optB88-vdW//rev-vdW-DF2 gives the reaction Ru(C2H5)Cp(CO)2* → Ru(C2H5)(CO)2* + (Cp)* on Ru(0001) precovered with 5.0 C2H5 per nm² (1.59 nm² cell) (remark: the same calculation in rev-vdW-DF2 missed its lab check on clean surfaces' barriers; the layer rearranges into a higher form than its reference, and a lower one may exist; the search may have missed a lower arrangement of the layer; only an estimate, as no saddle converged) an activation barrier relative to the adsorbed reactant of 1.88 eV and a transition-state energy relative to the gas-phase reactant of 0.51 eV. optB88-vdW//rev-vdW-DF2 predicts that the surface reaction N2O(ads) → NO(ads) + N(ads) on Mo(110) precovered with 2.3 ethylcyclopentadienyl groups per nm² (1.75 nm² cell) (remark: the same calculation in rev-vdW-DF2 missed its lab check on clean surfaces' barriers; an adsorbed state may be short-lived; it may split as it lands) has an activation barrier relative to the adsorbed reactant of 0.53 eV. r2SCAN+rVV10//rev-vdW-DF2 gives the reaction HCOOH* → HCOO* + H* on Rh(111) precovered with 1.3 (Cp) per nm² (1.57 nm² cell) (remark: the same calculation in rev-vdW-DF2 missed its lab check on clean surfaces' barriers; the slab's lower magnetic state isn't used) an activation barrier relative to the adsorbed reactant of 0.24 eV and an E_a of the reverse step, with the products adsorbed apart as the reference of 1.21 eV. optB88-vdW//rev-vdW-DF2 gives the reaction cyclo[CCHCHCHCH]* → cyclo[CCCHCHCH]* + H* on Si/Ti-terminated C54-TiSi2(131) (axes a < b < c) (remark: the same calculation in rev-vdW-DF2 missed its lab check) an activation barrier relative to the adsorbed reactant of 1.03 eV. r2SCAN+rVV10//rev-vdW-DF2 gives the reaction Ir(EtCp)(cod)* → Ir(EtCp)* + cod* on Ir(111) precovered with 5.6 NH per nm² (1.61 nm² cell, cod: 1,5-cyclooctadiene) (remark: the same calculation in rev-vdW-DF2 missed its lab check on clean surfaces' barriers; the layer has a lower arrangement that the search missed; the search may have missed a lower arrangement of the layer; the path may rise further; only an estimate, as no saddle converged; DFT didn't follow the whole path) an activation barrier relative to the adsorbed reactant of 2.44 eV and a transition-state energy relative to the gas-phase reactant of 1.02 eV. rev-vdW-DF2 gives the reaction CoCp(CO)2* → Co(CO)2* + (Cp)* on Si-terminated CoSi2(111) precovered with 8.1 Cl per nm² (1.49 nm² cell) (remark: this method missed its lab check on clean surfaces' barriers; the surface itself rearranges; a lower path may have been missed; only an estimate, as no saddle converged; DFT didn't follow the whole path) an activation barrier relative to the adsorbed reactant of 2.22 eV and a transition-state energy relative to the gas-phase reactant of 1.75 eV. rev-vdW-DF2 gives the reaction AlH3(N(CH3)3)* → AlH2(N(CH3)3)* + H* on Al-terminated RuAl(100) precovered with 7.4 CO per nm² (1.07 nm² cell) (remark: this method missed its lab check on clean surfaces' barriers) an activation barrier relative to the adsorbed reactant of 1.12 eV, a transition-state energy relative to the gas-phase reactant of -1.35 eV and a TS energy shift, covered minus clean surface, gas-referenced of -0.12 eV. optB88-vdW//rev-vdW-DF2 predicts that CH2* dissociating to CH* + H* on Al/Cu-terminated η2-CuAl(001) (b < c < a) (remark: the same calculation in rev-vdW-DF2 missed its lab check) has an activation barrier relative to the adsorbed reactant of 1.70 eV.